Simulation summary

amorphous InGaZnO4 (cooled at 3 K/ps), O atom (bonded to 1 Ga and 3 Zn; 3.37 Å from the defect) at an O vacancy (charge 0; the missing O was bonded to 1 In, 1 Ga and 2 Zn; nearest metals Ga at 1.7 Å, Zn at 1.7 Å, In at 2.6 Å, Zn at 2.8 Å and Ga at 3.7 Å)
functional: DFT-r2SCAN
remark: not checked against measurements; a learned potential made the glass; with the core hole its sign may differ
initial-state O 1s binding-energy shift (relative to its element's mean in the defect-free film): 0.09 eV
initial-state O 1s binding-energy shift (relative to the same atom without the defect): 0.08 eV

SiOCH, modeled as methylated amorphous SiO₂ with 2.8 Si-CH₃ and 1.4 OH per nm², reaction O-H* + RuCpEt(CO)2 → O-Ru(C5H5)(CO)2* + C2H6 (RuCpEt(CO)2 = dicarbonyl(cyclopentadienyl)(ethyl)ruthenium) at a full inhibitor layer of acetic acid (bound by AcOH + OH* → C2H3O2* + H2O; 0.7 per nm²), 10 Pa gas pressure, 1.45 nm² cell
functional: transition-state theory on rev-vdW-DF2//r²SCAN+rVV10
remark: not checked against measurements; one patch of a glass that a learned potential made; the slab may have a lower form; with estimated vibrations
log10 of the rate constant of the reaction from the adsorbed state in s⁻¹ (250 °C): -8.3

amorphous HfO₂ with 6.7 OH per 100 Å² of surface, tetrakis(dimethylamido)hafnium adsorbed on a full inhibitor layer of pyrrole (bound by pyrrole + OH* → C4H4N* + H2O; 3.3 per nm²), 10 Pa gas pressure, 1.19 nm² cell
functional: transition-state theory on HSE06-D3(BJ)//r²SCAN+rVV10
remark: not checked against measurements; one patch of a glass that a learned potential made; with estimated vibrations
log10 of the equilibrium fractional coverage by the intact molecule, ignoring reactions (250 °C): -5.5

Si, Al_Si-Oᵢ associate, ground-state structure at each charge state q
functional: DD-r²SCAN
lowest principal value of the elastic dipole (positive if it expands the crystal) (charge +1, Fermi level at the valence band top): -9.1 eV
middle principal value of the elastic dipole (positive if it expands the crystal) (charge +1, Fermi level at the valence band top): 11.3 eV
highest principal value of the elastic dipole (positive if it expands the crystal) (charge +1, Fermi level at the valence band top): 13.9 eV